formula  space group  case  functional  remark  result
CaYAgAl  F-43m  -  PBEsol  -  density of states within about 0.4 eV of the Fermi energy 0.593 states/eV per atom
TaSn2  I4/mcm, No. 140  -  PET-OMat-S (machine-learned potential)  -  isotropic shear modulus μ (Hill approximation) 50.48 GPa; Young's modulus (Voigt–Reuss–Hill average) 127.4 GPa; elastic constant C11 165.4 GPa; elastic constant C12 40.75 GPa; elastic constant C13 53.71 GPa; elastic constant C33 177.8 GPa
Ir2Cu3Al3  P3m1, No. 156  -  vdW-DF-C09  -  density of states within about 0.4 eV of the Fermi energy 0.364 states/eV per atom
Ruddlesden–Popper Ba3Sn2O7  -  substitutional Bi impurity at the Sn site (Bi_Sn), 1 of 4 replaced  HSE06  doubtful  calculated maximum gap around the Fermi energy 1.101 eV; total spin moment per cell 0.500 μ_B; largest local spin magnetic moment μ_spin 0.110 μ_B
Co4Ni2Cu  P3m1  -  r2SCAN  -  elastic constant C13 109.0 GPa; elastic constant C33 380.0 GPa; elastic constant C44 68.07 GPa; largest local spin magnetic moment μ_spin 1.986 μ_B; ν (Hill average) 0.307
YSc2Sb3(100) surface  I4/mmm, No. 139  thickness t = 8.4 Å  r²SCAN+SOC  doubtful: it includes the strain energy of another functional's geometry  surface energy σ 1.06 J/m^2
CsY2Br7  Cmmm, No. 65  -  PBEsol  -  isotropic shear modulus μ (Hill approximation) 13.53 GPa; Young's modulus (Voigt–Reuss–Hill average) 35.03 GPa; ν (Hill average) 0.295; isotropic aggregate VP 3.359 km s⁻¹; transverse acoustic velocity vT in polycrystalline form 1.811 km s⁻¹; elastic-constant Debye temperature TD 184.0 K
Sr2HfPbO6  P21/c  Cl substituting for O (site 2 of 3), 1 in 24  r2SCAN  -  cell parameter a 5.923 Å; cell length b 5.993 Å; c-axis length 10.20 Å; average nearest-neighbor distance at the 2-coordinate dopant site 2.539 Å; volume change per atom 4.082 %
SrIn2P2  R-3m  (11-20) surface, 4.1 Å film  HSEsol  -  E_vac − E_CBM 2.47 eV
HfN (hafnium mononitride)  P63/mmc, No. 194  (10-10) face, thickness t = 5.4 Å  rev-vdW-DF2  -  density of states within about 0.2 eV of the Fermi energy 0.478 states/eV per atom
WO3  P-421m  neutral Cu interstitial, 32-atom cell, W-rich  r2SCAN  -  formation enthalpy 1.44 eV
Ag2MnCr2S6  C2/m, No. 12  -  PET-OMat-S (machine-learned potential)  -  bulk modulus B0 43 GPa
Ba2Sr4Bi3O2  I4/mmm  (101) surface, 9.9 Å film  WC  doubtful: it includes the strain energy of another functional's geometry  surface energy σ 0.54 J/m^2
LaRhSn3(100) surface  I4mm, No. 107  thickness t = 7.1 Å  HISS+SOC  doubtful: it includes the strain energy of another functional's geometry  surface energy σ 0.90 J/m^2
beta′-TiNi2Al  -  -  PBEsol  -  volume 12.4 Å³/atom
Sc2Au4ZnGa  R-3m  -  PBEsol  without LO-TO splitting  maximum zone-center phonon frequency (no LO-TO splitting) 225 cm-1
orthorhombic lanthanum yttrium oxide  -  substitutional Ta impurity at the Y site (Ta_Y), 1 of 8 replaced  HSE06  -  calculated maximum gap around the Fermi energy 4.206 eV; calculated HOMO-LUMO energy gap ΔEHL 1.544 eV; total spin moment per cell 2 μ_B; largest local spin magnetic moment μ_spin 1.188 μ_B
ZrAgCu  P-6m2, No. 187  -  GAM  -  density of states within about 0.4 eV of the Fermi energy 0.684 states/eV per atom
IrCo2Ga  F-43m, No. 216  -  vdW-DF  -  net magnetization 0.84 Bohr magnetons per atom
InGa2Al3Sb6  Pm, No. 6  neutral Ga-on-Al antisite (Ga_Al) (site 3 of 3), 48-atom simulation cell  r2SCAN  -  average outward relaxation of the first-neighbor shell around the defect -0.010 Å; greatest distance moved by any host atom 0.012 Å
SrAg3Ga2  P-1, No. 2  neutral Ga-on-Sr antisite (Ga_Sr), 24-atom simulation cell  HSE06  -  density of states within about 0.4 eV of the Fermi energy 0.366 states/eV per atom
Ta2WMo2Si3  C2/c, No. 15  substitutional Hf impurity at the Ta site (Hf_Ta), 1 of 8 replaced  HSE03  -  density of states within about 0.4 eV of the Fermi energy 0.402 states/eV per atom
TaNb2Mo3(010) surface  Amm2, No. 38  thickness t = 4.8 Å  HSE06  -  calculated band gap Eg 0.00 eV
θ-Al2O3  C2/m  Mo substituting for Al (6-fold site), 1 in 12  r²SCAN+rVV10  doubtful: it includes the strain energy of another functional's geometry  energy of substitution 4.81 eV
CaTlSbCl6(11-20) surface  P312, No. 149  thickness t = 3.5 Å  HSE06  -  surface energy σ 0.19 J/m^2
SrLa2Sn2  P4/mbm, No. 127  -  AM05  -  volume 33.5 Å³/atom
Sc8C2O  C2/m  neutral C interstitial, 33-atom cell, from the pure elements  r2SCAN  -  formation enthalpy -2.41 eV
Mg5Zr3Ta  Imm2  -  r²SCAN+rVV10  -  density of states within about 0.4 eV of the Fermi energy 0.651 states/eV per atom
ZrRuRhGa  F-43m  (110) surface, 4.4 Å film  PBEsol  -  density of states within about 0.2 eV of the Fermi energy 0.664 states/eV per atom
Cd3Zn2SSe4(11-20) surface  R3m, No. 160  thickness t = 6.2 Å  MACE-MPA-0+D3(BJ) (machine-learned potential)  -  surface energy σ 0.49 J/m^2
Zr2S  P63/mmc, No. 194  substitutional Mo impurity at the Zr site (Mo_Zr), 1 of 16 replaced  OFR2  -  density of states within about 0.4 eV of the Fermi energy 0.663 states/eV per atom
Sc4PdGa3  P4/mmm, No. 123  -  HSE06  -  calculated band gap Eg 0.00 eV